the reaction SiHN(C(CH3)(NCH3))(CH3)* → Me-amd* + SiH* on Sc/Si-terminated ScSi(010) (axes c < a < b), Me-amd: N,N'-dimethylacetamidinate / r²SCAN+rVV10//rev-vdW-DF2 (remark: not checked against measurements; the program warned about an electronic state) / reaction energy for separately adsorbed reactants and products -1.23 eV
H atom transfer from adsorbed CH2CH to the Al-terminated Al3Ta(110) surface, leaving C2H2* / optB88-vdW//rev-vdW-DF2 (remark: not checked against measurements) / reaction energy for separately adsorbed reactants and products 0.59 eV
the reaction Al(N(CH3)2)(CH3)2* → Al(N(CH3)2)(CH3)* + CH3* on Al-terminated γ-TiAl(110) / optB88-vdW//rev-vdW-DF2 (remark: this method puts whole depositions too far uphill) / reaction energy for separately adsorbed reactants and products -0.08 eV
reaction SiH3SiH* → SiH3* + SiH* on Si/Ti-terminated C54-TiSi2(131) (axes a < b < c) / RPBE//rev-vdW-DF2 (remark: not checked against measurements; an adsorbate has partly split) / reaction energy for separately adsorbed reactants and products -0.66 eV
(2×1)-reconstructed Si(100) surface with each dimer atom capped by a single F, etch step (*Si)2(*SiF)SiF + F2(g) → (*Si)(*SiF)SiF2 + *SiF (F2 breaking the Si-Si back bond; doped with As; As in place of a subsurface Si, two bonds from the site), 1.18 nm² slab model / HSE06-D3(BJ)//r²SCAN+rVV10 (remark: not checked against measurements; a state is metallic, and so sensitive to the k-mesh; for very heavy doping, and the dopant's effect is uncertain by about 0.1 eV; its electronic state is in doubt) / E_rxn (product minus isolated reactants) -6.80 eV
cyclo[C(CH2CH3)(SiCl)CHCHCHCH]* → EtCp* + SiCl* on Si-terminated NiSi2(111) / RPBE//rev-vdW-DF2 (remark: not checked against measurements) / reaction energy for separately adsorbed reactants and products -0.04 eV
AlClI(ads) → AlI(ads) + Cl(ads) on RhAl(110) with mixed Al/Rh termination / rev-vdW-DF2 (remark: this method puts whole depositions too far uphill; a pose with a barely broken bond is lower) / reaction energy for separately adsorbed reactants and products 0.12 eV
m-ZrO2(-111) hydroxylated with 4.5 bridging OH nm⁻², reaction [C6H6N]* + Ru(tmm)(CO)3 → [C6H6N]Ru(tmm)(CO)2* + CO (Ru(tmm)(CO)3 = tricarbonyl(trimethylenemethane)ruthenium) at a full inhibitor layer of aniline (bound by aniline + OH* → C6H6N* + H2O; 2.3 per nm²), less one molecule per cell,, slab cell with a surface area of 1.33 nm² / HSE06-D3(BJ)//r²SCAN+rVV10 (remark: not checked against measurements; the separated products may be too high) / reaction energy to the fully separated products, referenced to the separated reactants 0.73 eV
scission of SiF3I* into SiF3* and I* on the (100) face of the δ phase of Ni2Si terminated by Ni (axes b < a < c) / rev-vdW-DF2 (remark: not checked against measurements) / reaction energy for separately adsorbed reactants and products -1.54 eV
hydrogen loss from adsorbed CH2NH (CH2NH* → CHNH* + H*) on the Ni/Si-terminated NiSi(010) slab with bulk axes b < a < c / r²SCAN+rVV10//rev-vdW-DF2 (remark: not checked against measurements) / reaction energy for separately adsorbed reactants and products 0.29 eV
surface reaction Al(CH3)3(ads) + TiI4(ads) → Al(CH3)3I(ads) + TiI3(ads) on Al-terminated Al3Ti(110) / rev-vdW-DF2 (remark: this method puts whole depositions too far uphill) / reaction energy for separately adsorbed reactants and products 0.27 eV
TiO2 in non-crystalline form, reaction Ti-O + HF → Ti-F + H-O of one molecule with one Ti-O bond, arithmetic mean across 3 typical bonds / PBE0-D3(BJ) on r²SCAN+rVV10 geometries (remark: the same calculation in r2SCAN+rVV10 missed its lab check on reaction energies; a learned potential made the glass; the search is unsure in glasses with a metal; many such bonds gave no path; at some sites the attacked bond doesn't fully break) / E(product) − E(empty glass) − E(free molecule) 0.10 eV
Mo(NH2)F5_ads → MoF5_ads + NH2_ads on Mo2N(001) (β phase, Mo/N surface termination) / rev-vdW-DF2 (remark: this method puts whole depositions too far uphill) / reaction energy for separately adsorbed reactants and products -1.77 eV
reaction Co(CH3C(O)CHC(CH2)O)(acac)2* → Co(acac)2* + CH3C(O)CHC(CH2)O* on Si-terminated CoSi2(111), acac: acetylacetonate / optB88-vdW//rev-vdW-DF2 (remark: this method puts whole depositions too far uphill) / reaction energy for separately adsorbed reactants and products -0.56 eV
Ir(CH2CHCH2)(CH2CCH2)(a) → Ir(CH2CHCH2)(a) + CH2CCH2(a) on the iridium (111) surface / r²SCAN+rVV10//rev-vdW-DF2 (remark: this method puts whole depositions too far uphill) / reaction energy for separately adsorbed reactants and products 0.05 eV
amorphous SiO2 with 4.1×10¹⁴ OH/cm², reaction O-H* + Ru(C6H6)(chd) → O-Ru(C6H6)(chd·H)* (Ru(C6H6)(chd) = (benzene)(1,3-cyclohexadiene)ruthenium), slab cell with a surface area of 1.45 nm² / r²SCAN+rVV10 (remark: not checked against measurements; one patch of a glass that a learned potential made; the slab has a lower form) / adsorbed-product state energy with respect to the isolated reactants -1.37 eV
loss of SiCl from cyclo[CH(SiCl)CHCHCHCH](a) to give Cp(a) + SiCl(a) on tetragonal-phase MoSi2 (Si-terminated (112) surface) / RPBE//rev-vdW-DF2 (remark: not checked against measurements; the surface itself rearranges) / reaction energy for separately adsorbed reactants and products 0.14 eV
clean Ru(0001), reaction HfCl4 → HfCl3* + Cl* at a full inhibitor layer of pyridine (bound by pyridine → pyridine*; 2.5 per nm²), less one molecule per cell,, slab cell with a surface area of 1.57 nm² / r²SCAN+rVV10 (remark: not checked against measurements; the inhibitors move aside, over an unknown barrier) / adsorbed-product state energy with respect to the isolated reactants -3.12 eV
amorphous Si3N4 with 4.3 NH2 and 4.3 NH per 100 Å² of surface, reaction Mo(CO)6 → Mo(CO)5* + CO at a full inhibitor layer of HCOOH (bound by HCOOH + NH2* → CHO2* + NH3; 4.3 per nm²), slab cell with a surface area of 1.16 nm² / r²SCAN+rVV10 (remark: not checked against measurements; its edge-sharing tetrahedra may be unusually reactive; one patch of a glass that a learned potential made; the separated products may be too high; the slab has a lower form) / reaction energy to the fully separated products, referenced to the separated reactants 0.74 eV
acetylacetonate transfer from adsorbed Zn(acac) to the Rh(111) surface to leave a bare Zn adatom, acac: acetylacetonate / r²SCAN+rVV10//rev-vdW-DF2 (remark: this method puts whole depositions too far uphill; the slab's lower magnetic state isn't used) / reaction energy for separately adsorbed reactants and products 0.13 eV
unpassivated, adsorbate-free Ge(001) surface, 2×1, reaction BH3(g) → BH2* + H* (dissociative adsorption; BH2 goes to the Ge atom and H to the Si atom) at the two atoms of one dimer (bare Ge and bare Si), lateral cell area of 2.56 nm² / r²SCAN+rVV10 (remark: not checked against measurements; other bonds change too) / energy change on going from the separated reactants to the product -1.94 eV
elementary reaction NH3* + O* → NH2* + OH* on ε-TaN(10-11) with N termination / rev-vdW-DF2 (remark: not checked against measurements) / reaction energy for separately adsorbed reactants and products -0.12 eV
amorphous HfO2 with 6.7×10¹⁴ OH/cm², reaction O-H* + HfCl4 → O-HfCl3* + HCl at a full inhibitor layer of butylphosphonic acid (bound by BuPO3H2 + OH* → PC4H10O3* + H2O; 3.3 per nm²), slab cell with a surface area of 1.19 nm² / optB88-vdW//r²SCAN+rVV10 (remark: not checked against measurements; one patch of a glass that a learned potential made) / adsorbed-product state energy with respect to the isolated reactants -0.53 eV / reaction energy to the fully separated products, referenced to the separated reactants -0.72 eV
the reaction SiH3OC(CH3)(CHC(CH3)(O))* → acac* + SiH3* on Ni(111), acac: acetylacetonate / r²SCAN+rVV10//rev-vdW-DF2 (remark: not checked against measurements; a lower, chelated state may have been missed) / reaction energy for separately adsorbed reactants and products -2.34 eV
bare TiN(100), reaction [CH3O]* + Hf(NMe2)4 → NMe2* + [CH3O]Hf(NMe2)3 (Hf(NMe2)4 = tetrakis(dimethylamido)hafnium) at a full inhibitor layer of trimethoxy(propyl)silane (bound by Si(nPr)(OMe)3 → SiC5H13O2* + CH3O*; 1.7 per nm²), 1.78 nm² cell / r²SCAN+rVV10 (remark: not checked against measurements; other bonds change too) / adsorbed-product state energy with respect to the isolated reactants -0.40 eV
clean W(110), reaction Hf(NEtMe)4 → C12H31HfN4* + H* (by C-H scission; Hf(NEtMe)4 = tetrakis(ethylmethylamido)hafnium) at a full inhibitor layer of acetylacetone (enol) (bound by Hacac → C5H7O2* + ½ H2; 2.7 per nm²), slab cell with a surface area of 1.48 nm² / rev-vdW-DF2//r²SCAN+rVV10 (remark: not checked against measurements; a product has no bond to the surface, and might desorb) / adsorbed-product state energy with respect to the isolated reactants 0.06 eV
bridged organosilica glass (SiCOH) with 25% CH2 and 75% O bridges (simulated as Si32C16O48H32), reaction Si-C + NH3 → Si-NH2 + H-C of one molecule with one Si-C bond, at a typical Si–C linkage of 1.87 Å, target Si bonded to 2 O and 2 C, leaving C to 2 H and 2 Si, with Si–C–X angles of 108°, 108° and 120° / r²SCAN+rVV10 (remark: this method missed its lab check on reaction energies; the glass is a bond-switching model) / E(product) − E(empty glass) − E(free molecule) 0.34 eV
TaF2* + H* -> TaF* + HF* step on the Si-terminated TaSi2(10-12) slab / RPBE//rev-vdW-DF2 (remark: this method puts whole depositions too far uphill) / reaction energy for separately adsorbed reactants and products 0.99 eV
Mo(acac)2* → Mo(CH3C(O)CHC(CH2)O)(acac)* + H* on Mo(321), acac: acetylacetonate / r²SCAN+rVV10//rev-vdW-DF2 (remark: this method puts whole depositions too far uphill) / reaction energy for separately adsorbed reactants and products -0.94 eV
loss of one N atom from adsorbed HCN to the Cu(111) surface, leaving CH* and N* / rev-vdW-DF2 (remark: not checked against measurements) / reaction energy for separately adsorbed reactants and products 1.71 eV
dissociation of adsorbed SiHCl into adsorbed SiCl and an adsorbed H atom on Si-terminated IrSi(011) (axes b < a < c) / optB88-vdW//rev-vdW-DF2 (remark: not checked against measurements) / reaction energy for separately adsorbed reactants and products 0.17 eV
reaction Cu(CH3CH(CH2)CH3)* → Cu(CH3C(CH2)CH3)* + H* on Al-terminated θ-CuAl2(001) / rev-vdW-DF2 (remark: this method puts whole depositions too far uphill) / reaction energy for separately adsorbed reactants and products 0.16 eV